First-principles data

formula; symmetry; case; theory; formation energy [eV per atom]
AgHg8Zn3Se12; P1; -; r2SCAN+rVV10; -0.3
tetragonal Ni9YZn2; P4/mbm, no. 127; -; DFT (r2SCAN); -0.2
cubic NiRh3; Pm-3m, no. 221; spin-restricted; DFT (r2SCAN); 0.1
cubic AuCd24Hg7Te32; P-43m, no. 215; -; r2SCAN+rVV10; -0.4
BaAlGe; P-6m2; -; r2SCAN+rVV10; -0.6
tetragonal Co8O23Sr8; I4/mmm, no. 139; -; DFT (r2SCAN); -2.0
rhombohedral Li6Pd12U; R-3, no. 148; -; DFT (r2SCAN); -0.4
tetragonal Mo4Nb5; I4/mmm, no. 139; -; DFT (r2SCAN); -0.1
triclinic Cu7Ga8NaO16; P1, no. 1; -; DFT (r2SCAN); -1.4
triclinic N2WY; P-1, no. 2; -; DFT (r2SCAN); -1.1
monoclinic LaZnB5O10 (lanthanum zinc pentaborate); P2_1/c, no. 14; -; DFT (r2SCAN); -2.7
orthorhombic Cu2S2SeSn; Imm2, no. 44; -; r2SCAN+rVV10; -0.4